Calculated properties

Task: estimate the G₀W₀@r2SCAN result for Mg4ZnO5 in I4/m.
Answer: theoretical excess of the least direct gap over the band gap by G0W0, before the exciton 0.66 eV

Task: estimate the G₀W₀@r2SCAN result for orthorhombic ZrSnO<sub>4</sub> (zirconium tin oxide) in Cmmm, orthorhombic.
Answer: theoretical excess of the least direct gap over the band gap by G0W0, before the exciton 0.00 eV

Task: estimate the G₀W₀@r2SCAN result for Li2NiO3 in C2/m.
Answer: theoretical excess of the least direct gap over the band gap by G0W0, before the exciton 0.17 eV

Q: What does G₀W₀@r2SCAN give for Cd2BeO3 in Cmc21?
A: The theoretical excess of the least direct gap over the band gap by G0W0, before the exciton is 0.29 eV.

Q: What does G₀W₀@r2SCAN give for monoclinic Ga<sub>4</sub>SnO<sub>8</sub> (gallium tin oxide) in C2/m, monoclinic?
A: The theoretical excess of the least direct gap over the band gap by G0W0, before the exciton is 0.05 eV.

Task: estimate the G₀W₀@r2SCAN result for 1:2 ordered perovskite Ba<sub>3</sub>MgTa<sub>2</sub>O<sub>9</sub>.
Answer: theoretical excess of the least direct gap over the band gap by G0W0, before the exciton 0.25 eV

Q: What does G₀W₀@r2SCAN give for orthorhombic Ba<sub>2</sub>Sc<sub>2</sub>O<sub>5</sub> (barium scandium oxide) in Pbam, orthorhombic?
A: The theoretical excess of the least direct gap over the band gap by G0W0, before the exciton is 0.13 eV.

Q: What does G₀W₀@r2SCAN give for Sc2S3 in Fddd?
A: The theoretical excess of the least direct gap over the band gap by G0W0, before the exciton is 0.03 eV.

Task: estimate the G₀W₀@r2SCAN result for monoclinic Ag<sub>2</sub>CdSiSe<sub>3</sub>S in Cm, monoclinic.
Answer: theoretical excess of the least direct gap over the band gap by G0W0, before the exciton 0.11 eV

Q: What does G₀W₀@r2SCAN give for monoclinic SrCaLaBiO<sub>6</sub> in Pc, monoclinic?
A: The theoretical excess of the least direct gap over the band gap by G0W0, before the exciton is 0.23 eV.

Q: What does G₀W₀@r2SCAN give for rhombohedral CaMgS<sub>2</sub> (calcium magnesium sulfide) in R-3m, rhombohedral?
A: The theoretical excess of the least direct gap over the band gap by G0W0, before the exciton is 0.74 eV.

Q: What does G₀W₀@r2SCAN give for defect chalcopyrite HgIn<sub>2</sub>Te<sub>4</sub> in I-4, tetragonal?
A: The theoretical excess of the least direct gap over the band gap by G0W0, before the exciton is 0.00 eV.

Task: estimate the G₀W₀@r2SCAN result for FeSi2 in Cmce.
Answer: theoretical excess of the least direct gap over the band gap by G0W0, before the exciton 0.01 eV

Task: estimate the G₀W₀@r2SCAN result for Ba2In2O5 in Ima2.
Answer: theoretical excess of the least direct gap over the band gap by G0W0, before the exciton 0.00 eV

Task: estimate the G₀W₀@r2SCAN result for monoclinic CdC<sub>6</sub>H<sub>9</sub>N<sub>9</sub>·3H<sub>2</sub>O in Cc, monoclinic.
Answer: theoretical excess of the least direct gap over the band gap by G0W0, before the exciton 0.02 eV

Q: What does G₀W₀@r2SCAN give for CdInAlO4 in Cmcm?
A: The theoretical excess of the least direct gap over the band gap by G0W0, before the exciton is 0.18 eV.